K4Sr3Bi(CO3)4SF3 [Pmm2] by r2SCAN with spin-orbit coupling -> r2SCAN+SOC band gap 1.10 eV